LHO (La₂Hf₂O₇) [#4]
functional: r²SCAN shifted to the HSE06 gap
RI (λ = 589 nm, ⊥ ab plane): 2.03
refractive index n_a at 589 nm: 2.05
refractive index n_b at 589 nm: 2.08

Sc₆RuGe₂ [#189]
functional: r²SCAN
position of the reflectivity dip: 650 nm
dip reflectance: 39 %

tetragonal tungsten bronze sodium barium niobate [#100]
functional: r²SCAN
pressure coefficient of the band gap dE_g/dP: -3.8 meV/GPa
calculated band gap volume deformation potential: 0.50 eV
bulk modulus: 132 GPa

SmMg₂H₇ [#92]
functional: r²SCAN
in-plane (ab) hole effective mass: 1.6 mₑ
m_h* along c: 0.61 mₑ

C₁₈H₂₀N₂O₆S₂ [#5]
functional: r²SCAN+rVV10
calculated E_g^dir: 3.15 eV

Gd₂HgO₄ [#12]
functional: r²SCAN
n-type DOS effective mass: 1.4 mₑ
electron effective density of states (Nc) at 300 K: 4.1e+19 cm^-3
energy of the next same-spin conduction band above the lowest conduction band: 0.24 eV
hole effective mass m_h*: 5.6 mₑ
effective hole mass for density of states calculations: 14 mₑ
VB effective density of states at 300 K: 1.2e+21 cm^-3

FrGdCdSe₃ [#63]
functional: r²SCAN+rVV10
⟨q_Bader⟩(Fr): 0.82 e
⟨q_Bader⟩(Gd): 1.87 e
⟨q_Bader⟩(Cd): 0.66 e
⟨q_Bader⟩(Se): -1.11 e

KZnPuCl6 [P-31c]
functional: r²SCAN+rVV10
effective mass of conduction electrons within the a–b plane: 46 mₑ

TlAuVCl₆ [#1]
functional: r²SCAN+U+rVV10
EFG tensor eigenvalue V_zz for Tl: 10.8 ×10²¹ V/m²
asymmetry parameter of the electric field gradient at Tl: 0.60
EFG tensor eigenvalue V_zz for V: 3.73 ×10²¹ V/m²
asymmetry parameter of the electric field gradient at V: 0.27
absolute value of the nuclear quadrupole coupling constant of vanadium: 4.69 MHz
position of the highest-frequency peak in the vanadium NQR spectrum: 0.997 MHz

Y₃In₂Al [#65]
functional: r²SCAN
average Bader volume per Y atom: 18.3 Å³
average Bader volume per In atom: 33.2 Å³
average Bader volume per Al atom: 31.4 Å³

HfCoBC [#129]
functional: r²SCAN
real part of the dielectric constant at a wavelength of 633 nm: -1.0
optical dielectric constant (imaginary part, 633 nm): 22

Mg₂Ir₅AlB₂ [#127]
functional: r²SCAN
EFG tensor eigenvalue V_zz for Mg: -0.48 ×10²¹ V/m²
asymmetry parameter of the electric field gradient at Mg: 0.75
absolute value of the nuclear quadrupole coupling constant of magnesium: 2.33 MHz
position of the highest-frequency peak in the magnesium NQR spectrum: 0.643 MHz
EFG tensor eigenvalue V_zz for Al: 1.13 ×10²¹ V/m²
asymmetry parameter of the electric field gradient at Al: 0.00